optPBE-vdW predicts that Ti3NiN (Cmcm) (at the lattice parameters of Zr3NiN) has a calculated electronic band gap of 0.0 eV. r2SCAN+SOC gives Sr2FeCuO6 (R-3) a net spin moment of 0.4 μB per atom. DFT (r2SCAN) predicts that SrHfO3 (Cmcm) (+3% biaxial strain parallel to (001)) has a lowest ω_opt(Γ) (< 0 if imaginary) of 21.68 1/cm, an orientationally averaged electronic relative permittivity εr,∞ of 4.016 and a n∞ (orientational average) of 2.004. AM05 gives CrIn4 (Im-3m) a lowest ω_opt(Γ) (< 0 if imaginary) of 29.05 1/cm. WC predicts that Pt3Al (Pm-3m) (-2.4% biaxial strain parallel to (001)) has a mean density of states in a window of roughly ±0.2 eV centred on EF of 0.650 states/eV per atom and a ⟨vF⟩ of 3.909 10⁵ m/s. DFT (r2SCAN) gives ordered W0.5Mo0.5Si0.5Ge1.5 (Cm) (remark: without LO-TO splitting) a top zone-centre optical mode of 352 1/cm. SevenNet-l3i5 (machine-learned potential) predicts that CaY2Al9 (R-3m) (remark: without LO-TO splitting) has a top zone-centre optical mode of 332 1/cm. SevenNet-0+D3(BJ) (machine-learned potential) predicts that BiSbV2O8 (P2) has a polycrystalline transverse sound velocity of 1.832 km/s and a Debye temperature derived from elastic moduli of 242.3 K. r2SCAN+D3(BJ)-ATM predicts that InAlWO6 (P-31c) (+3% biaxial strain parallel to (0001)) (remark: without LO-TO splitting) has a top zone-centre optical mode of 802 1/cm. HSE12 predicts that Mg2SeTe (R3m) (-3.6% biaxial strain in the (0001) plane, other dimensions held) has a calculated electronic band gap of 2.9 eV. DFT (PBEsol) predicts that TiBiS2 (P-6m2) has an incompressibility of 76 GPa. DFT (r2SCAN) gives Ti2PtIrCu2Al2 (P-4m2) a room-temperature resistivity of 76 μΩ-cm. DFT (PBEsol) predicts that WVO4 (Imm2) has a mass per unit volume of 4.811 g/cm^3, a ⟨dNN⟩ of 1.861 Å, an a of 3.898 Å, a b lattice parameter of 5.851 Å, a unit-cell edge length c of 9.043 Å and an average nearest-neighbor distance at the 5-coordinate V site of 1.923 Å. DFT-LDA predicts that SrZrAg2 (P4/mmm) has a mean density of states in a window of roughly ±0.2 eV centred on EF of 1.051 states/eV per atom and a ⟨vF⟩ of 2.735 10⁵ m/s. SevenNet-0 (machine-learned potential) gives SrFeOsO6 (P312) a Hill-averaged shear modulus GH of 26.73 GPa, an aggregate Young's modulus Y (VRH) of 72.07 GPa, a maximum zone-centre phonon frequency ω_max of the modelled cell of 700.4 1/cm, an energy of mixing ΔE_mix (reference states: SrOs2O6 and SrFe2O6, both in space group P-31m) of -237.8 meV per atom, a ν (Hill average) of 0.348 and a longitudinal acoustic velocity (polycrystalline average) of 4.526 km/s. DFT (PBEsol) predicts that LuAlCO (R-3m) has an incompressibility of 171 GPa. DFT (PBEsol) gives Rb2CaCdAs2 (P-4m2) a conduction-band effective mass of 0.11 m_0. DFT (r2SCAN) gives In2B2O4SeS (Cm) a total (electronic + ionic) dielectric constant of 12. mBEEF gives ScBiO4 (C2/c) (remark: doubtful: it includes the strain energy of another functional's geometry) an E_form of -2.1 eV/atom. hybrid DFT (HSE06) predicts that In2GaN3 (P3m1) has a volume of 14 Å3/atom. PET-MAD-S 1.6 (machine-learned potential) gives KAgPo (P4/nmm) an incompressibility of 24 GPa. DFT (PBEsol) gives ordered In0.5Al0.5P (Pmmn) a mass per unit volume of 4.652 g/cm^3, a ⟨dNN⟩ of 2.539 Å, an a of 3.713 Å, a b lattice parameter of 5.241 Å, a unit-cell edge length c of 7.473 Å and an average nearest-neighbor distance at the 8-coordinate P site of 2.852 Å. DFT (PBEsol) predicts that Zn2Pt5Cu (I4/mmm) (at the lattice parameters of Mg2Pt5Cu) has a room-temperature resistivity of 12 μΩ-cm. DFT (PBEsol) gives W3Hg (Pm-3n) (on the lattice of Ta3Hg) a ⟨dNN⟩ of 2.694 Å and an average nearest-neighbor distance at the 14-coordinate W site of 3.041 Å.